Calculated properties

monoclinic HfO₂ in P2₁/c, monoclinic, complex formed by an O vacancy and a Lu-for-Hf substitution (V_O–Lu_Hf), lowest-energy configuration for each charge state
functional: HSE06
remark: not checked against measurements
shift of the defect formation energy on -1.5% hydrostatic volume change, q = -1, Fermi level pinned at the valence band maximum: 75 meV
shift of the defect formation energy on +1.5% hydrostatic volume change, q = -1, Fermi level pinned at the valence band maximum: -74 meV
ΔE_form (-2% biaxial strain, (001) plane, q = -1, EF at VBM): 219 meV
ΔE_form (+2% biaxial strain, (001) plane, q = -1, EF at VBM): -228 meV
strain-induced shift in formation energy for charge state q = -1 with EF at the valence band maximum, uniaxial stress along [100], ε = -1%: 63 meV
strain-induced shift in formation energy for charge state q = -1 with EF at the valence band maximum, uniaxial stress along [100], ε = +1%: -68 meV

monoclinic ZrO₂ in P2₁/c, monoclinic, complex formed by an O vacancy and a Nb-for-Zr substitution (V_O–Nb_Zr), lowest-energy configuration for each charge state
functional: HSE06
remark: the supercell may bias an open shell's anisotropy; not checked against measurements
formation energy relative to the unstrained crystal at -1.5% hydrostatic volume strain, defect charge 0: -64 meV
formation energy relative to the unstrained crystal at +1.5% hydrostatic volume strain, defect charge 0: 57 meV
change in defect formation energy at -2% biaxial strain in the (001) plane for charge state 0: -135 meV
change in defect formation energy at +2% biaxial strain in the (001) plane for charge state 0: 30 meV
strain-induced shift in formation energy for charge state q = 0, uniaxial stress along [100], ε = -1%: -12 meV
strain-induced shift in formation energy for charge state q = 0, uniaxial stress along [100], ε = +1%: 9 meV